Simulation summary

crystal, space group, functional, lowest optical phonon at the zone centre (negative if imaginary) [cm⁻¹]
orthorhombic CoPt, Pmma, EAM (force field), 80.80